Simulation summary

[rev-vdW-DF2] YIn3Al2N6 [#8]: mean electron effective mass = 0.16 m_e